First-principles data

A surface Hf atom (bonded to 7 O; 1.4 Å below the surface's top heavy atom; one of 3 alike) of bare m-HfO2(-111) surface was studied in HSE06 ΔSCF on r2SCAN+rVV10 geometries (remark: its lab check passed, but had no case like this; less sure for a transition metal in a compound), where its Hf 4f7/2 BE shift from the substrate signal equals -0.24 eV.